DFT results

Compound	Space group	Method	Magnetic moment per atom [μB/atom]
B2F4	P21/c	rev-vdW-DF2	0.0